Calculated properties

Q: What does rev-vdW-DF2 give for In3GaS3Se3 (R3) (-1% biaxial strain in the (0001) plane)?
A: The computed band gap is 0.0 eV.

Q: What does GW (G₀W₀@PBEsol) give for monoclinic ScYRb2Se4 (P2/m, monoclinic) (uniaxial strain ∥ [001]: +2.4%)?
A: The computed band gap is 3.0 eV.

Experiment gives unstrained GaN (2H, P63mc) a band gap of 3.4 eV.
Task: estimate the LAK result for wurtzite GaN (P6_3mc, hexagonal) (uniaxial ε_[1-100] = +2.4%, ε⊥ = 0).
Answer: computed band gap 2.5 eV

Task: estimate the rMS-RPBEl result for orthorhombic Au3Ba2Si (Pmm2, orthorhombic).
Answer: computed band gap 0.0 eV

Measurements on Al0.25Ga0.25In0.5P (alloy, F-43m) find a band gap of 2.25 eV (disordered alloy, at direct-indirect crossover composition).
Q: What does HSE give for monoclinic AlGaIn2P4 (Pm, monoclinic)?
A: The computed band gap is 1.8 eV.

Task: estimate the optB88-vdW result for monoclinic Zr2S3Se (Pm, monoclinic).
Answer: computed band gap 0.7 eV

Task: estimate the rVV10 result for monoclinic Sn2TeSe5S (Cm, monoclinic) (remark: doubtful: the gap is so narrow that the bands may be crossed or inverted).
Answer: computed band gap 0.1 eV

As measured, GeS2 (amorphous) has an optical gap of 3.15 eV.
Q: What does HLE17 give for orthorhombic GeS2 (Fdd2, orthorhombic)?
A: The computed band gap is 2.8 eV.